Calculated properties

Gd₃ONTe₂ (space group Pnma, no. 62) was studied in r2SCAN shifted to the HSE06 gap, where its static refractive index n(0) equals 2.72, its high-frequency dielectric constant equals 7.40, its optical constant n at 589 nm equals 3.11, its long-wavelength Δn equals 0.106, its 589 nm birefringence equals 0.452 and its optical absorption edge at 1 μm⁻¹ (direct transitions only) equals 1.69 eV.
Cs₃NaO₈ (space group I4̄2m, no. 121) was studied in r2SCAN shifted to the HSE06 gap, where its static refractive index n(0) equals 1.54, its high-frequency dielectric constant equals 2.38, its optical constant n at 589 nm equals 1.58, its long-wavelength Δn equals 0.035, its 589 nm birefringence equals 0.032 and its optical absorption edge at 1 μm⁻¹ (direct transitions only) equals 2.56 eV.
Ra3ThS7 (space group Imm2) was studied in r2SCAN+rVV10 shifted to the HSE06 gap, where its static refractive index n(0) equals 2.22, its high-frequency dielectric constant equals 4.95, its optical constant n at 589 nm equals 2.32, its long-wavelength Δn equals 0.069, its 589 nm birefringence equals 0.075 and its V-number equals 17.
C₉H₈MgN₂O₆ (space group Cc, no. 9) was studied in r2SCAN+rVV10 shifted to the HSE06 gap, where its static refractive index n(0) equals 1.75, its high-frequency dielectric constant equals 3.07, its optical constant n at 589 nm equals 1.80, its long-wavelength Δn equals 0.313, its 589 nm birefringence equals 0.368 and its V-number equals 21.
delafossite CrAgO₂ was studied in r2SCAN+U shifted to the HSE06 gap, where its static refractive index n(0) equals 2.41, its high-frequency dielectric constant equals 5.82, its optical constant n at 589 nm equals 2.54, its long-wavelength Δn equals 0.084, its 589 nm birefringence equals 0.090 and its V-number equals 15.
Within r2SCAN shifted to the HSE06 gap, NaK₃P₂O₆F₂ (space group P3̄m1, no. 164) is found to have a static refractive index n(0) of 1.50, a high-frequency dielectric constant of 2.24, an optical constant n at 589 nm of 1.51, a long-wavelength Δn of 0.022, a 589 nm birefringence of 0.023 and a V-number of 85.
SrAg₂Rb₂Br₆ (space group C2/m, no. 12) was studied in r2SCAN+rVV10 shifted to the HSE06 gap, where its static refractive index n(0) equals 1.76, its high-frequency dielectric constant equals 3.10, its optical constant n at 589 nm equals 1.80, its long-wavelength Δn equals 0.066, its 589 nm birefringence equals 0.072 and its V-number equals 27.
Within r2SCAN shifted to the HSE06 gap + spin-orbit coupling, CuBiP₂Se₆ (space group R3̄, no. 148) is found to have a static refractive index n(0) of 3.09, a high-frequency dielectric constant of 9.57, an optical constant n at 589 nm of 3.92, a long-wavelength Δn of 0.522, a 589 nm birefringence of 0.956 and an optical absorption edge at 1 μm⁻¹ (direct transitions only) of 1.95 eV.
CsAlS₂O₈ (space group P3̄m1, no. 164) was studied in r2SCAN shifted to the HSE06 gap, where its static refractive index n(0) equals 1.54, its high-frequency dielectric constant equals 2.36, its optical constant n at 589 nm equals 1.54, its long-wavelength Δn equals 0.007, its 589 nm birefringence equals 0.007 and its V-number equals 87.
Zn(HSeO₃)₂·4H₂O (space group C2/c, no. 15) was studied in r2SCAN+rVV10 shifted to the HSE06 gap, where its static refractive index n(0) equals 1.61, its high-frequency dielectric constant equals 2.61, its optical constant n at 589 nm equals 1.63, its long-wavelength Δn equals 0.074, its 589 nm birefringence equals 0.079 and its V-number equals 50.
Within r2SCAN+rVV10 shifted to the HSE06 gap, C₁₄H₁₀N₄O₃ (space group P1̄, no. 2) is found to have a static refractive index n(0) of 2.07, a high-frequency dielectric constant of 4.28, an optical constant n at 589 nm of 2.44, a long-wavelength Δn of 0.966, a 589 nm birefringence of 1.594 and an optical absorption edge at 1 μm⁻¹ (direct transitions only) of 2.36 eV.
Within r2SCAN+rVV10 shifted to the HSE06 gap, TeSe₂ (space group C2, no. 5) is found to have a static refractive index n(0) of 3.85, a high-frequency dielectric constant of 14.8, an optical constant n at 589 nm of 4.55, a long-wavelength Δn of 0.815, a 589 nm birefringence of 1.193 and an optical absorption edge at 1 μm⁻¹ (direct transitions only) of 1.26 eV.
ZrAgCsS₃ (space group P2₁/m, no. 11) was studied in r2SCAN+rVV10 shifted to the HSE06 gap, where its static refractive index n(0) equals 2.47, its high-frequency dielectric constant equals 6.09, its optical constant n at 589 nm equals 2.71, its long-wavelength Δn equals 0.237, its 589 nm birefringence equals 0.368 and its optical absorption edge at 1 μm⁻¹ (direct transitions only) equals 2.34 eV.
BiLa₃O₄Br₄ (space group Pmm2, no. 25) was studied in r2SCAN+rVV10 shifted to the HSE06 gap, where its static refractive index n(0) equals 2.15, its high-frequency dielectric constant equals 4.62, its optical constant n at 589 nm equals 2.21, its long-wavelength Δn equals 0.071, its 589 nm birefringence equals 0.075 and its V-number equals 27.
Within r2SCAN shifted to the HSE06 gap, Co(IO3)2 (space group P21) is found to have a static refractive index n(0) of 1.99, a high-frequency dielectric constant of 3.94, an optical constant n at 589 nm of 2.03, a long-wavelength Δn of 0.209, a 589 nm birefringence of 0.228 and a V-number of 29.
ZnCdPbO₄ (space group Imma, no. 74) was studied in r2SCAN shifted to the HSE06 gap, where its static refractive index n(0) equals 2.22, its high-frequency dielectric constant equals 4.92, its optical constant n at 589 nm equals 2.48, its long-wavelength Δn equals 0.072, its 589 nm birefringence equals 0.180 and its optical absorption edge at 1 μm⁻¹ (direct transitions only) equals 2.02 eV.
BaOsO5 (space group Imm2) was studied in r2SCAN shifted to the HSE06 gap, where its static refractive index n(0) equals 2.08, its high-frequency dielectric constant equals 4.34, its optical constant n at 589 nm equals 2.21, its long-wavelength Δn equals 0.280, its 589 nm birefringence equals 0.372 and its optical absorption edge at 1 μm⁻¹ (direct transitions only) equals 2.81 eV.
C₁₂H₂₈N₄O₂P₂ (space group P1̄, no. 2) was studied in r2SCAN+rVV10 shifted to the HSE06 gap, where its static refractive index n(0) equals 1.64, its high-frequency dielectric constant equals 2.68, its optical constant n at 589 nm equals 1.66, its long-wavelength Δn equals 0.130, its 589 nm birefringence equals 0.156 and its V-number equals 35.
CuHo₂B₈O₁₆ (space group Pbam, no. 55) was studied in r2SCAN shifted to the HSE06 gap, where its static refractive index n(0) equals 1.66, its high-frequency dielectric constant equals 2.76, its optical constant n at 589 nm equals 1.67, its long-wavelength Δn equals 0.071, its 589 nm birefringence equals 0.076 and its V-number equals 82.
Within r2SCAN+rVV10 shifted to the HSE06 gap, Tl3Tb2HoTe6 (space group C2/m) is found to have a static refractive index n(0) of 3.01, a high-frequency dielectric constant of 9.08, an optical constant n at 589 nm of 3.52, a long-wavelength Δn of 0.069, a 589 nm birefringence of 0.067 and an optical absorption edge at 1 μm⁻¹ (direct transitions only) of 2.33 eV.
Y₂Cs₂Te₃Se (space group P3m1, no. 156) was studied in r2SCAN+rVV10 shifted to the HSE06 gap, where its static refractive index n(0) equals 2.43, its high-frequency dielectric constant equals 5.90, its optical constant n at 589 nm equals 2.68, its long-wavelength Δn equals 0.086, its 589 nm birefringence equals 0.169 and its optical absorption edge at 1 μm⁻¹ (direct transitions only) equals 2.79 eV.
SrSiF6 (space group R-3) was studied in r2SCAN shifted to the HSE06 gap, where its static refractive index n(0) equals 1.39, its high-frequency dielectric constant equals 1.92, its optical constant n at 589 nm equals 1.39, its long-wavelength Δn equals 0.000, its 589 nm birefringence equals 0.000 and its V-number equals 140.
C16H12Ag2N8 (space group P-1) was studied in r2SCAN+rVV10 shifted to the HSE06 gap, where its static refractive index n(0) equals 1.81, its high-frequency dielectric constant equals 3.27, its optical constant n at 589 nm equals 1.86, its long-wavelength Δn equals 0.365, its 589 nm birefringence equals 0.408 and its V-number equals 22.
C₁₁H₁₁N₃O₆S (space group Cc, no. 9) was studied in r2SCAN+rVV10 shifted to the HSE06 gap, where its static refractive index n(0) equals 1.77, its high-frequency dielectric constant equals 3.15, its optical constant n at 589 nm equals 1.84, its long-wavelength Δn equals 0.172, its 589 nm birefringence equals 0.216 and its V-number equals 12.
Within r2SCAN shifted to the HSE06 gap, W₂AgYO₈ (space group P1̄, no. 2) is found to have a static refractive index n(0) of 2.18, a high-frequency dielectric constant of 4.75, an optical constant n at 589 nm of 2.26, a long-wavelength Δn of 0.194, a 589 nm birefringence of 0.229 and a V-number of 20.
Within r2SCAN+rVV10 shifted to the HSE06 gap, VOF₃ (space group Cm, no. 8) is found to have a static refractive index n(0) of 1.85, a high-frequency dielectric constant of 3.43, an optical constant n at 589 nm of 1.89, a long-wavelength Δn of 0.183, a 589 nm birefringence of 0.194 and a V-number of 28.
Within r2SCAN+U shifted to the HSE06 gap, CoCdTl₂F₆ (space group P2/m, no. 10) is found to have a static refractive index n(0) of 1.80, a high-frequency dielectric constant of 3.22, an optical constant n at 589 nm of 1.83, a long-wavelength Δn of 0.003, a 589 nm birefringence of 0.003 and a V-number of 33.
PuRbGeS₃ (space group P2₁/m, no. 11) was studied in r2SCAN+rVV10 shifted to the HSE06 gap, where its static refractive index n(0) equals 2.47, its high-frequency dielectric constant equals 6.10, its optical constant n at 589 nm equals 2.69, its long-wavelength Δn equals 0.534, its 589 nm birefringence equals 0.832 and its optical absorption edge at 1 μm⁻¹ (direct transitions only) equals 1.60 eV.
Rb2FeO4 (space group Pnma) was studied in r2SCAN+U shifted to the HSE06 gap, where its static refractive index n(0) equals 1.87, its high-frequency dielectric constant equals 3.49, its optical constant n at 589 nm equals 1.94, its long-wavelength Δn equals 0.022, its 589 nm birefringence equals 0.025 and its V-number equals 15.
Within r2SCAN+U shifted to the HSE06 gap, Co₂Mn₃TiP₆O₂₄ (space group P1, no. 1) is found to have a static refractive index n(0) of 1.91, a high-frequency dielectric constant of 3.64, an optical constant n at 589 nm of 2.09, a long-wavelength Δn of 0.056, a 589 nm birefringence of 0.251 and an optical absorption edge at 1 μm⁻¹ (direct transitions only) of 2.35 eV.
CsBaB3O6 (space group P321) was studied in r2SCAN shifted to the HSE06 gap, where its static refractive index n(0) equals 1.61, its high-frequency dielectric constant equals 2.60, its optical constant n at 589 nm equals 1.63, its long-wavelength Δn equals 0.062, its 589 nm birefringence equals 0.065 and its V-number equals 67.
FrSbP₂O₈ (space group P3̄, no. 147) was studied in r2SCAN shifted to the HSE06 gap, where its static refractive index n(0) equals 1.63, its high-frequency dielectric constant equals 2.66, its optical constant n at 589 nm equals 1.65, its long-wavelength Δn equals 0.042, its 589 nm birefringence equals 0.047 and its V-number equals 55.